gaseous SeS, name: selenium monosulfide | ωB97M-V//ωB97X-D3(BJ) | electron affinity (adiabatic) 1.84 eV
gaseous TiCl(OMe)2, name: chlorodimethoxotitanium | ωB97M-V//ωB97X-D3(BJ) (remark: not checked against measurements; a ground state's spin is unsure) | electron affinity (adiabatic) 0.62 eV | vertical detachment energy (VDE) of the anion 1.07 eV
gaseous AlCl(NH3), name: amminechloroaluminium | B2GP-PLYP-D3(BJ)//ωB97X-D3(BJ) (remark: not checked against measurements; the ion is at best metastable; a dipole-bound anion wouldn't show in this basis) | adiabatic electron affinity (optimised anion fragmented but still loosely held together) -0.16 eV
gaseous ZrCpH, name: (cyclopentadienyl)hydridozirconium | B2GP-PLYP-D3(BJ)//ωB97X-D3(BJ) (remark: not checked against measurements; a ground state's spin is unsure) | electron affinity (adiabatic) 0.47 eV | vertical detachment energy (VDE) of the anion 0.47 eV
gaseous WCl4(SH), name: tetrachloro(sulfanyl)tungsten | ωB97M-V//ωB97X-D3(BJ) (remark: not checked against measurements) | electron affinity (adiabatic) 3.40 eV
gaseous HfF4(NHMe2), name: (dimethylamine)tetrafluorohafnium | PBE0-D3(BJ)//ωB97X-D3(BJ) (remark: not checked against measurements; the ion is at best metastable; a dipole-bound anion wouldn't show in this basis) | electron affinity (adiabatic) -0.26 eV
gaseous RhCp(chd), name: (1,3-cyclohexadiene)(cyclopentadienyl)rhodium | PBE0-D3(BJ)//ωB97X-D3(BJ) (remark: not checked against measurements; the ion is at best metastable) | adiabatic electron affinity (rearranged anion) -0.32 eV | vertical detachment energy of the rearranged anion 1.46 eV
gaseous W(OMe)2, name: dimethoxotungsten | B2GP-PLYP-D3(BJ)//ωB97X-D3(BJ) (remark: not checked against measurements; a ground state's spin is unsure; the ion is at best metastable) | electron affinity (adiabatic) -0.11 eV
gaseous TiCl4(NMe3), name: tetrachloro(trimethylamine)titanium | ωB97M-V//ωB97X-D3(BJ) (remark: not checked against measurements; far from the other functionals) | electron affinity (adiabatic) 2.89 eV | vertical detachment energy (VDE) of the anion 3.29 eV
gaseous NCl, name: nitrogen monochloride | PBE0-D3(BJ)//ωB97X-D3(BJ) (remark: not checked against measurements; the ion is at best metastable) | electron affinity (adiabatic) 0.57 eV | vertical detachment energy (VDE) of the anion 0.77 eV
gaseous C7F7 (SMILES F[C](F)c1c(F)c(F)c(F)c(F)c1F) | ωB97M-V//ωB97X-D3(BJ) (remark: not checked against measurements) | electron affinity (adiabatic) 1.65 eV
gaseous BCl(NH3), name: amminechloroboron | r2SCAN-D4//ωB97X-D3(BJ) (remark: not checked against measurements; the ion is at best metastable; a dipole-bound anion wouldn't show in this basis) | adiabatic electron affinity (optimised anion fragmented but still loosely held together) 0.11 eV
gaseous SOF2, name: thionyl fluoride | CCSD(T)//ωB97X-D3(BJ) | electron affinity (adiabatic) 1.05 eV
gaseous AlMe2I, name: iododimethylaluminium | ωB97M-V//ωB97X-D3(BJ) (remark: not checked against measurements) | electron affinity (adiabatic) 0.47 eV | vertical detachment energy (VDE) of the anion 1.39 eV
gaseous MoH, name: molybdenum monohydride | CCSD(T)//ωB97X-D3(BJ) (remark: not checked against measurements; a ground state's spin is unsure; spin-contaminated) | electron affinity (adiabatic) 0.57 eV | vertical detachment energy (VDE) of the anion 0.57 eV
gaseous ZnMeF, name: fluoro(methyl)zinc | B2GP-PLYP-D3(BJ)//ωB97X-D3(BJ) (remark: not checked against measurements; the ion is at best metastable; a dipole-bound anion wouldn't show in this basis) | electron affinity (adiabatic) -0.07 eV